DFT results

Formula & Space group & Case & observed & Theory & Remark & Result \\
\hline
Ni3Fe & P4/nmm & - & Ni3Fe (Cu3Au type, Pm-3m): saturation moment per atom 1.2 μB (0 K, ordered state) & BLYP & - & net magnetic moment μ 1.09 μB/atom \\
Ca5Ge3O & Fmmm & cobalt substituting for germanium (CoGe) (8-fold site), 1 out of 12 & - & HSE06 & doubtful: it includes the strain energy of another functional's geometry & substitution energy 1.39 eV \\